DFT results

Compound	Symmetry	Case	Theory	Result
W2VNb	P4/mmm	-	optB88-vdW	average DOS within approximately ±0.2 eV of the Fermi level 0.691 states/eV per atom; ⟨v_F⟩ 6.324 10⁵ m/s
B33 AlZr	-	-	LDA	average DOS within approximately ±0.2 eV of the Fermi level 0.796 states/eV per atom; ⟨v_F⟩ 3.731 10⁵ m/s
Mo2W	Cmcm	-	HSE06	average DOS within approximately ±0.2 eV of the Fermi level 0.400 states/eV per atom
Zn2Pt3La	P6/mmm	-	WC	average DOS within approximately ±0.2 eV of the Fermi level 0.370 states/eV per atom
NbAuAl2	P4/mmm	+1% biaxial strain in the (100) plane	HSE06	average DOS within approximately ±0.2 eV of the Fermi level 0.230 states/eV per atom; ⟨v_F⟩ 6.402 10⁵ m/s; ΔE vs. the undeformed cell 2.322 meV atom⁻¹; mean in-plane stress σ_∥ (positive = tensile) 2.363 GPa
Ni3Ru3Ge2Si	P-62m	-	SCAN	average DOS within approximately ±0.2 eV of the Fermi level 0.883 states/eV per atom
ZrTiGe	I4/mmm	-	r²SCAN	average DOS within approximately ±0.2 eV of the Fermi level 0.647 states/eV per atom; intraband plasma frequency ω_p (isotropic average) 4.078 eV; ħω_p,ab 4.449 eV; intraband plasma frequency ω_p (E ∥ c) 3.209 eV; ρ_0λ averaged over transport directions 13.79 10⁻¹⁶ Ω m²; ρ_0λ within the basal plane 11.91 10⁻¹⁶ Ω m²
Al3NiCo2	C2/m	-	PBEsol	average DOS within approximately ±0.2 eV of the Fermi level 0.460 states/eV per atom
Co4Ni3Ge2	P-3m1	-	LDA	average DOS within approximately ±0.2 eV of the Fermi level 1.238 states/eV per atom; spin polarization near the Fermi level -53.35 %; maximum local spin moment 1.114 Bohr magnetons
PtTiZr2	P4/mmm	-	HSE06	average DOS within approximately ±0.2 eV of the Fermi level 0.691 states/eV per atom; ⟨v_F⟩ 4.673 10⁵ m/s
GaCdY	P63mc	under an applied pressure of 4 GPa	r2SCAN+SOC	average DOS within approximately ±0.2 eV of the Fermi level 0.134 states/eV per atom
In2ZnLaAg	I4mm	-	WC	average DOS within approximately ±0.2 eV of the Fermi level 0.521 states/eV per atom
CoWZrSi2	I-4m2	(110) biaxial strain, ε = -1.5%	HSE06	average DOS within approximately ±0.2 eV of the Fermi level 0.339 states/eV per atom; spin polarization near the Fermi level 4.12 %; maximum local spin moment 1.968 Bohr magnetons; ΔE vs. the undeformed cell 8.830 meV atom⁻¹; mean in-plane stress σ_∥ (positive = tensile) -6.296 GPa
Ti2CCl2	P-3m1	-	HSE06+D3(BJ)	average DOS within approximately ±0.2 eV of the Fermi level 0.226 states/eV per atom
ScY3O	Pm-3m	-	HSE12s	average DOS within approximately ±0.2 eV of the Fermi level 1.083 states/eV per atom
Ti4WC5	P-6m2	-	HISS	average DOS within approximately ±0.2 eV of the Fermi level 0.245 states/eV per atom